Simulation summary

With r²SCAN+rVV10, we obtain for a free-standing (001) film of 6 cation layers cut from antipolar orthorhombic (Pbca) ZrO2 (indexed on a 10.1 × 5.3 × 5.1 Å cell, bare, doped with 2 Al for Zr and 1 O vacancy per 53 Å² cell, dopants in the middle layers) (remark: not checked against measurements; the doped film is only metastable; includes a rearrangement of a face) a solution energy E_sol with respect to α-alumina and monoclinic ZrO2 of 1.364 eV per Al and a magnitude of the dopant-induced change in the vacuum potential step across the slab of 0.34 eV. With PBEsol on r²SCAN+rVV10 geometries, we obtain for a free-standing (101) slab of tetragonal (P42/nmc) HfO2 with 6 cation layers (indexed on a 3.6 × 3.6 × 5.2 Å cell, with 2 H2O taken up on each face, doped with 1 Al for Hf and 1 interstitial H per 45 Å² cell, dopants in the middle layers) (remark: not checked against measurements; the doped film is only metastable) a ΔE_sol(Al) (corundum + H2O in, monoclinic HfO2 out) of 0.825 eV per Al. Calculations on the 6-cation-layer rutile (P42/mnm) TiO2(110) slab in vacuum (2×1 cell, bare faces, 2 aluminum in place of titanium and 1 oxygen vacancy per 38 Å² cell, dopants in the first cation layer from the surface) with one-shot HSE06 on r²SCAN+rVV10 orbitals and geometries (remark: not checked against measurements) yield a solution energy (taking up corundum and giving off rutile TiO2) of 0.829 eV per Al. With PBEsol on r²SCAN+rVV10 geometries, we obtain for a β-Ga2O3 film (C2/m phase, (100) orientation, free-standing, 6 cation layers) (2×1 surface cell of 35 Å² with 1 Al on Ga sites in the outermost cation layer, unterminated, Miller indices referred to a 12.2 × 3.0 × 5.8 Å cell) (remark: not checked against measurements) a solution energy (taking up corundum and giving off β-Ga2O3) of 0.339 eV per Al and a ΔE_vac(doped) − ΔE_vac(undoped) with ΔE_vac taken as dopant-side face minus far face of -0.05 eV.